Computed values

Compound, System, Method, Remark, Result
gaseous AlF, name: aluminium monofluoride, binary-encounter-Bethe (BEB) theory on G0W0 levels//ωB97X-D3(BJ), this method missed its lab check, total electron ionization (EI) cross-section maximum 4.30 Å²
gaseous MoPhF5, name: pentafluoro(phenyl)molybdenum, binary-encounter-Bethe (BEB) theory on G0W0 levels//ωB97X-D3(BJ), not checked against measurements, total electron ionization (EI) cross-section maximum 22.9 Å²; electron energy at the ionization cross section maximum 92 eV
gaseous BCl2(NH2), name: aminodichloroborane, binary-encounter-Bethe (BEB) theory on G0W0 levels//ωB97X-D3(BJ), this method missed its lab check, total electron ionization (EI) cross-section maximum 11.1 Å²
gaseous MoO2Cl(NH2), name: amidochlorodioxomolybdenum, binary-encounter-Bethe (BEB) theory on G0W0 levels//ωB97X-D3(BJ), not checked against measurements, total electron ionization (EI) cross-section maximum 13.3 Å²; electron energy at the ionization cross section maximum 84 eV
gaseous Mo(PF3)4, name: tetrakis(trifluorophosphine)molybdenum, binary-encounter-Bethe (BEB) theory on G0W0 levels//ωB97X-D3(BJ), not checked against measurements, total electron ionization (EI) cross-section maximum 29.5 Å²; electron energy at the ionization cross section maximum 102 eV
gaseous AlMe(OiPr), name: isopropoxo(methyl)aluminium, binary-encounter-Bethe (BEB) theory on Hartree-Fock orbitals with an ωB97M-V threshold, this method missed its lab check, total electron ionization (EI) cross-section maximum 15.5 Å²
gaseous CuI, name: copper monoiodide, binary-encounter-Bethe (BEB) theory on G0W0 levels//ωB97X-D3(BJ), not checked against measurements, total electron ionization (EI) cross-section maximum 8.81 Å²; electron energy at the ionization cross section maximum 76 eV
gaseous SiHF2I, name: difluoroiodosilane, binary-encounter-Bethe (BEB) theory on G0W0 levels//ωB97X-D3(BJ), this method missed its lab check, total electron ionization (EI) cross-section maximum 9.86 Å²